monoclinic ScAl₃N₄(010) [wurtzite (11-20)] on cubic GaAs(110); r2SCAN+rVV10; work per unit area to separate the interface into two free surfaces: 1.08 J m-2; minimum interfacial distance: 1.91 angstrom; interface dipole (ID): -1.31 eV
cubic Ag(111) on tetragonal CuAlSe₂(103); r2SCAN+rVV10 (remark: this method failed a lab check: work of separation); work per unit area to separate the interface into two free surfaces: 1.03 J m-2
Fm-3m Pt(111) on P-3m1 Ag2BaS2(0001); r2SCAN+rVV10 (remark: this method failed a lab check: work of separation); work per unit area to separate the interface into two free surfaces: 1.56 J m-2
rhombohedral RbHoO₂(0001) on hexagonal MoSe₂(0001); r2SCAN+rVV10; work per unit area to separate the interface into two free surfaces: 0.329 J m-2; minimum interfacial distance: 3.70 angstrom; interface dipole (ID): -2.91 eV